Simulation summary

Crystal, Space group, Theory, Minimum optical phonon frequency ω_min at the Γ point (imaginary modes negative) [cm^-1]
Ca-Zn-Pb compound Ca₄ZnPb₂, R3̄m, N12, 51.65